Computed values

Formula; Space group; Theory; Result
rhombohedral La6UO12; #148; r2SCAN; "mean Bader charge (La) 2.14 e; mean Bader charge (U) 2.95 e; mean Bader charge (O) -1.31 e"
PbEuF7; P21; r2SCAN; "mean Bader charge (Pb) 2.56 e; mean Bader charge (Eu) 2.38 e; mean Bader charge (F) -0.71 e"
monoclinic La2MnVO6; #14; r²SCAN+U; "mean Bader charge (La) 2.15 e; mean Bader charge (Mn) 1.56 e; mean Bader charge (V) 2.17 e; mean Bader charge (O) -1.34 e"
tetragonal Y5Mn2Bi; #140; r2SCAN; "mean Bader charge (Y) 1.15 e; mean Bader charge (Mn) -1.84 e; mean Bader charge (Bi) -2.09 e"